Calculated properties

Y5PdIn4 (space group P4/mmm), (110) surface, 9.9 Å film | r2SCAN | average nearest-neighbour interatomic distance 3.111 Å | separation of the film's two opposite outermost atomic planes 7.871 Å | minimum nearest-neighbour distance 2.785 Å
PdAgF4, (100) film, about 11 Å thick ({110} on the underlying tetragonal axes), with Cl for the outermost F | PBEsol | average nearest-neighbour interatomic distance 2.080 Å | height difference Δz between the highest and lowest atoms 10.50 Å | nearest-neighbour separation between a substitutional atom and the host film 2.272 Å